When a shorted capacitor of polar (Pca21) Hf0.5Zr0.5O2 (001) between RuAl(110) electrodes (8 cation planes thick, ordered alloy, CsCl-type RuAl strained to fit the film, abrupt single-domain model, polarization counted from cubic fluorite, with 1/2 O added and 1/2 H added for each outermost cation at its top interface, polarized away from the top interface) is calculated with TASK on r²SCAN+rVV10 geometries (remark: not checked against measurements), the shift of the top interface's electron barrier from the stoichiometric interface's is 0.00 eV.

We ran LDA on r²SCAN+rVV10 geometries on a shorted capacitor of polar (Pca21) Hf0.5Zr0.5O2 (001) between Ti-ended TiN(111) electrodes (8 cation planes thick, ordered alloy, rock-salt TiN strained to fit the film, single domain, polarization counted from cubic fluorite, with Ga in place of all the outermost cations and 1/2 O removed for each outermost cation at its top interface, polarized away from the top interface) (remark: not checked against measurements; an interface reacted; the film became distorted at an interface; the reference film became distorted at an interface) and found that its shift of the top interface's electron barrier from the stoichiometric interface's is 1.16 eV.

We ran r²SCAN+rVV10 on a shorted capacitor of polar (Pca21) Hf0.5Zr0.5O2 (001) between O-ended RuO2(100) electrodes (8 cation planes thick, ordered alloy, rutile RuO2 strained to fit the film, abrupt single-domain model, polarization counted from cubic fluorite, with 1/2 O added for each outermost cation at its top interface, polarized toward the top interface) (remark: not checked against measurements; sensitive to spin in the reference capacitor; the reference film became distorted at an interface) and found that its shift of the top interface's electron barrier from the stoichiometric interface's is 1.95 eV.

We ran r²SCAN+rVV10 on a ferroelectric Pca2_1 Hf0.5Zr0.5O2(001) film sandwiched between W(110) electrodes under short-circuit conditions (8 cation planes thick, ordered alloy, bcc W strained to fit the film, abrupt single-domain model, polarization counted from cubic fluorite, with Ti in place of all the outermost cations at its top interface, polarized toward the top interface) (remark: not checked against measurements) and found that its shift of the top interface's electron barrier from the stoichiometric interface's is 0.13 eV.

We ran LDA on r²SCAN+rVV10 geometries on a shorted capacitor of wurtzite Al0.67Sc0.33N (0001) between Ti-ended TiN(111) electrodes (8 cation planes thick, ordered alloy with zigzag chains of the rarer cation, rock-salt TiN strained to fit the film, abrupt single-domain model, with 1/3 H added for each outermost cation at its top interface, polarized toward the top interface) (remark: not checked against measurements; the electrode is strained by up to 5.6%) and found that its shift of the top interface's electron barrier from the stoichiometric interface's is -0.25 eV.